First-principles data

## tellurium tetrabromide (TeBr4) [C2/c], neutral missing Br atom (1-fold site), 30-atom simulation cell
rVV10 results
remark: doubtful: it relaxed to a cell whose proportions differ from the given one's by over 8%
calculated largest energy gap near the Fermi level: 0.877 eV
calculated energy separation between the highest filled and lowest empty states: 0.384 eV

## Sr3CaO4 [Pm-3m], substitutional P on the O site (next to 2 Ca and 4 Sr), site fraction 1/16
r2SCAN50 results
remark: doubtful
calculated largest energy gap near the Fermi level: 4.109 eV

## SrP3 [C2/m], substitutional Sb on the P site (site 4 of 4), site fraction 1/24
r2SCAN meta-GGA results
calculated largest energy gap near the Fermi level: 0.490 eV
calculated energy separation between the highest filled and lowest empty states: 0.490 eV

## Gd2Zr2O7 [Fd-3m]
DFT (PBEsol) results
calculated largest energy gap near the Fermi level: 2.824 eV
calculated energy separation between the highest filled and lowest empty states: 2.824 eV